{"compound": "ordered TaTe0.25Se1.75", "space_group": "P3m1, trigonal", "method": "HSE06+D3(BJ)", "remark": "doubtful: the cell and its end members may not have kept one structure", "energy of mixing from TaSe2 and TaTe2 in the P-3m1 structure [meV/atom]": 7.748}
{"compound": "AlInN2", "space_group": "P-4m2", "method": "PET-OMAD-S (machine-learned potential)", "mean lattice thermal conductivity at 300 K [W/(m K)]": 97.75, "lattice thermal conductivity across the c axis at 300 K [W/(m K)]": 114.2, "lattice thermal conductivity along the c axis at 300 K [W/(m K)]": 64.74, "mean lattice thermal conductivity at 300 K with a single isotope of each element [W/(m K)]": 98.77}
{"compound": "Cd4SSe2Te", "space_group": "Amm2", "method": "r²SCAN", "mean electron effective mass [electron masses]": 0.10}
{"compound": "OsCsF6", "space_group": "R-3, rhombohedral", "system": "-3% [1-100] uniaxial strain", "method": "HSE06", "remark": "without LO-TO splitting", "highest zone-center phonon frequency [cm⁻¹]": 693}
{"compound": "ordered Mg0.25Zn0.75Se", "space_group": "R3m, rhombohedral", "method": "PET-MAD-S 1.6 (machine-learned potential)", "remark": "without LO-TO splitting", "highest zone-center phonon frequency [cm⁻¹]": 326}
{"compound": "Mg4SSeTe2", "space_group": "Cm", "method": "HSEsol", "remark": "without LO-TO splitting", "highest zone-center phonon frequency [cm⁻¹]": 342}
{"compound": "Na3AgBr3I", "space_group": "Pm-3m", "method": "PBEsol", "mean electron effective mass [electron masses]": 0.26}
{"compound": "Al2GaBN4", "space_group": "I-42m, tetragonal", "method": "PBEsol", "hole mass (harmonic mean over directions) [m_e]": 0.647, "shear modulus (Hill average) [GPa]": 147.3, "Young's modulus (Hill average) [GPa]": 364.3, "elastic constant C11 [GPa]": 355.6, "elastic constant C12 [GPa]": 167.0}
{"compound": "ordered Mg0.5Cd0.5F2", "space_group": "I4_1md, tetragonal", "method": "r2SCAN+D4", "remark": "doubtful", "hole mass (harmonic mean over directions) [m_e]": 2.450}
{"compound": "ordered Cd0.75Hg0.25S0.5Te0.5", "space_group": "P3m1, trigonal", "system": "+2% [0001] uniaxial strain", "method": "HSEsol", "volume [Å³ per atom]": 29.4}
{"compound": "La2MgO4", "space_group": "Imma, orthorhombic", "method": "HSE06", "elastic Debye temperature [K]": 387.4}
{"compound": "MgPt2Al", "space_group": "I4/mmm", "method": "optB88-vdW", "volume [Å³ per atom]": 15.1}
{"compound": "V3Se2", "space_group": "I4/mmm, tetragonal", "system": "lattice parameters set to V3S2 values", "method": "rVV10", "density of states within about 0.2 eV of the Fermi level [states/eV per atom]": 0.662}
{"compound": "ZnMg3Cd2S6", "space_group": "P1, triclinic", "method": "r²SCAN", "volume [Å³ per atom]": 23.0}
{"compound": "Al2SnGeSe3S", "space_group": "Cm", "method": "PBEsol", "formation energy [eV per atom]": -0.57}
{"compound": "SnPtLi2", "space_group": "F-43m, cubic", "method": "PBEsol", "volume [Å³ per atom]": 15.4}
{"compound": "AlAgTe2", "space_group": "P-4m2, tetragonal", "method": "r²SCAN", "elastic constant C13 [GPa]": 39.81, "elastic constant C33 [GPa]": 65.20, "elastic constant C44 [GPa]": 21.49, "Poisson's ratio (Hill average)": 0.342, "longitudinal speed of sound in a polycrystal [km/s]": 3.656, "transverse speed of sound in a polycrystal [km/s]": 1.790}
{"compound": "CuAuMg2", "space_group": "P4/mmm, tetragonal", "system": "lattice parameters set to Mg2AuAg values", "method": "LDA", "density of states within about 0.2 eV of the Fermi level [states/eV per atom]": 0.295, "mean Fermi velocity [10⁵ m/s]": 11.21}
{"compound": "CuAu-ordered CuInS2", "space_group": "P-4m2", "system": "+0.5% biaxial strain in the (001) plane", "method": "PBEsol", "energy relative to the unstrained cell [meV/atom]": 0.242, "mean in-plane stress, positive in tension [GPa]": 0.381}
{"compound": "IrRbKCsH6", "space_group": "F-43m, cubic", "method": "PBEsol", "formation energy [eV per atom]": -0.38}
{"compound": "InBaSiF", "space_group": "P4/nmm, tetragonal", "method": "HSE06", "density of states within about 0.2 eV of the Fermi level [states/eV per atom]": 0.099}
{"compound": "CuCo7", "space_group": "Fm-3m, cubic", "method": "PBEsol+SOC", "net magnetic moment [μB per atom]": 1.40}
{"compound": "Zn2Be2MgS5", "space_group": "R3m, rhombohedral", "method": "PBEsol", "remark": "without LO-TO splitting", "highest zone-center phonon frequency [cm⁻¹]": 610}
{"compound": "AgCaAs", "space_group": "F-43m, cubic", "system": "lattice parameters set to CaAgSb values", "method": "HSE06", "computed band gap [eV]": 0.00}